{"formula": "Bi4Mg2CaSrCs4", "sg": "I-42m", "xc": "PBEsol+D3", "effective mass of electrons [m_e]": 0.10}
{"formula": "Mg5CaSe6", "sg": "P31m", "xc": "DFT (PBEsol)", "effective mass of electrons [m_e]": 0.20}
{"formula": "In2GaAlTe4", "sg": "C2", "xc": "hybrid DFT (HSE06)", "effective mass of electrons [m_e]": 0.33}
{"formula": "Tl2LaAcSe4", "sg": "P2/m", "xc": "DFT (r2SCAN)", "remark": "doubtful", "effective mass of electrons [m_e]": 1.04}
{"formula": "Cu4Cd2Si2Te5S3", "sg": "P1", "xc": "DFT (r2SCAN)", "effective mass of electrons [m_e]": 0.17}
{"formula": "GaHg2AgSe4", "sg": "I-42m", "xc": "hybrid DFT (HSE06)", "effective mass of electrons [m_e]": 0.05}
{"formula": "Zn2Mg2SrO5", "sg": "C2/m", "xc": "DFT (r2SCAN)", "effective mass of electrons [m_e]": 0.33}
{"formula": "AuAgCs2Cl2F4", "sg": "Fmmm", "xc": "hybrid DFT (HSE06)", "effective mass of electrons [m_e]": 0.64}
{"formula": "HgZnMg3STe4", "sg": "Cm", "xc": "hybrid DFT (HSE06)", "effective mass of electrons [m_e]": 0.19}
{"formula": "In2S3", "sg": "Cmc21", "case": "two-dimensional (2D) nanosheet, 1 monolayer", "xc": "r2SCAN+D3(BJ)-ATM", "effective mass of electrons [m_e]": 0.32}
{"formula": "CsRbTe3", "sg": "Cmc21", "xc": "hybrid DFT (HSE06)", "effective mass of electrons [m_e]": 0.40}
{"formula": "Tl2S2Te", "sg": "Cmc21", "xc": "DFT (r2SCAN)", "effective mass of electrons [m_e]": 0.26}
{"formula": "Li2AcBS4", "sg": "I-42m", "xc": "DFT (r2SCAN)", "effective mass of electrons [m_e]": 0.44}
{"formula": "Sn2GeSiO8", "sg": "Imm2", "xc": "HSEsol", "effective mass of electrons [m_e]": 0.27}
{"formula": "Li2RbAsCl6", "sg": "R-3", "xc": "MS-B86bl", "effective mass of electrons [m_e]": 1.40}
{"formula": "Pt4ZrS5Se5", "sg": "Cm", "xc": "HSE06+D3(BJ)", "effective mass of electrons [m_e]": 0.46}
{"formula": "Zn4MgS3Te2", "sg": "R3m", "xc": "rev-vdW-DF2", "remark": "doubtful: the gap is so narrow that the bands may be inverted", "effective mass of electrons [m_e]": 0.12}
{"formula": "K2MgSnTe4", "sg": "I-42m", "xc": "DFT (r2SCAN)", "effective mass of electrons [m_e]": 0.40}
{"formula": "AlSiTe", "sg": "R-3m", "case": "two-dimensional (2D) nanosheet, 2L", "xc": "rVV10", "effective mass of electrons [m_e]": 0.44}
{"formula": "PdK2S2", "sg": "Pbam", "xc": "DFT-LDA", "effective mass of electrons [m_e]": 0.73}
{"formula": "RbKH2I4", "sg": "I422", "xc": "DFT (r2SCAN)", "effective mass of electrons [m_e]": 0.75}
{"formula": "KRbSn2S2O", "sg": "C2/m", "xc": "SCAN", "effective mass of electrons [m_e]": 0.26}
{"formula": "SrCaNI", "sg": "R-3m", "xc": "HISS", "remark": "doubtful", "effective mass of electrons [m_e]": 0.48}
{"formula": "Ca6SiGeO2", "sg": "Fm-3m", "xc": "hybrid DFT (HSE06)", "effective mass of electrons [m_e]": 0.08}
{"formula": "SnSSe", "sg": "C2/m", "case": "two-dimensional (2D) nanosheet, 2L", "xc": "HSE06+D3", "effective mass of electrons [m_e]": 0.33}
{"formula": "Na2Sb2SeS3", "sg": "Pm", "xc": "LAK", "effective mass of electrons [m_e]": 0.30}
{"formula": "CaP4", "sg": "P21/c", "xc": "DFT (r2SCAN)", "effective mass of electrons [m_e]": 0.82}
{"formula": "Ga11ScGe6O30", "sg": "P1", "xc": "DFT (PBEsol)", "remark": "doubtful: the cell isn't fully relaxed", "effective mass of electrons [m_e]": 0.28}
{"formula": "AuI", "sg": "C2/m", "xc": "MS0", "effective mass of electrons [m_e]": 0.35}
{"formula": "Na2TiTeO6", "sg": "R-3", "xc": "N12", "effective mass of electrons [m_e]": 0.60}
{"formula": "K5RbAs2", "sg": "P3m1", "xc": "HSEsol", "effective mass of electrons [m_e]": 0.14}
{"formula": "GaAlHgTe2Se2", "sg": "P1", "xc": "vdW-DF3-opt1", "effective mass of electrons [m_e]": 0.12}